Simulation summary

Ca2PaB6C6 (space group Pbam) was studied in PBEsol, where its mass per unit volume equals 4.88 g/cm^3, its decomposition energy (negative if stable) equals 37 meV per atom and its total density of states (TDOS) at E_F equals 0.37 per eV per atom.